Compound	Case	Theory	Remark	IR band intensity per simulation cell (electric field along the surface normal) [km/mol]
H-passivated Si(100)-2×1 surface made up of H–Si–Si–H dimers	band of the Mo-Cl stretch of Cl bonded to Mo (mixed with the motion of the slab's own bonds; one mode per cell) at the reacting site after the step Si-H* + MoCl5 → Si-MoCl4* + HCl, 1.2 nm² cell	DFT (PBEsol)	not checked against measurements; the product may have lower forms; less sure, as it couples to atoms that were held	0.1